Calculated properties

* TaNb2Mo5C8 (Pm): r²SCAN+SOC (remark: doubtful: it includes the strain energy of another functional's geometry) ΔH_mix relative to Ta3NbC4 (Fmm2) and NbMo3C4 (Fmm2) -0.048 meV atom⁻¹
* Pd14ZnAl (P4/mmm), platinum at the palladium position (Pt(Pd)) (site 1 of 5), substituted fraction x = 1/28: r2SCAN lattice parameter along the a axis 5.520 angstrom, c-axis lattice parameter 7.751 angstrom, mean distance between the dopant and its 12 nearest neighbours 2.781 angstrom, relative variation of the volume per atom 0.050 %
* MoSi2-type Au2Al(100) surface, thickness t = 6.7 Å: PBEsol theoretical band gap Eg 0.00 eV; vs measured: bulk Au2Al (phase not stated): band gap = 0 eV (metallic, no gap)
* CuIrS2, slab cut parallel to the (11-20) plane, thickness t ≈ 14 Å (ordered-cell indices): HSE12 theoretical band gap Eg 1.45 eV
* CaSb2F12 (P-1): r²SCAN+rVV10 E_form -2.88 eV/atom
* Au5Al, (10-10) film, about 13 Å thick ({11-20} on the underlying hexagonal axes): r2SCAN electronic density of states near the Fermi level (within about 0.2 eV) 0.301 states/eV per atom
* Ca2Rh3CuSb4 (P-4m2), neutral Sb vacancy (site 2 of 3), 30-atom cell: r2SCAN electronic density of states near the Fermi level (within about 0.4 eV) 0.554 states/eV per atom
* Co2In3 (P-3m1), neutral cobalt vacancy defect (Vac(Co)), 30-atom supercell: r2SCAN (remark: doubtful: the cells may differ in a second way, such as a distortion that only some of them made, so their differences needn't come from the stated change) electronic density of states near the Fermi level (within about 0.4 eV) 0.553 states/eV per atom, spin polarization near EF -44.75 %, total magnetization of the cell 12.34 μ_B, maximum site-projected spin moment 1.514 μ_B
* Sc4GeSe3 (I4/mmm), neutral selenium vacancy defect (Vac(Se)) (site 2 of 2), 32-atom supercell, referenced to the pure elements: HSE06 (remark: doubtful: it includes the strain energy of another functional's geometry) formation energy E_f 4.21 eV
* Sn5Te6 (C2/m), (110) surface, 18.6 Å film: PBEsol electronic density of states near the Fermi level (within about 0.2 eV) 0.539 states/eV per atom
* Ti6Rh7Al16 (Fm-3m), neutral rhodium on the titanium site (Rh(Ti)), 29-atom supercell: r²SCAN+rVV10 electronic density of states near the Fermi level (within about 0.4 eV) 0.437 states/eV per atom
* Sn3Ge8Si (Pmm2), phosphorus at the tin position (P(Sn)) (next to 2 Si and 2 Sn), substituted fraction x = 1/12: HSE06 theoretical energy gap between occupied and unoccupied states 0.000 eV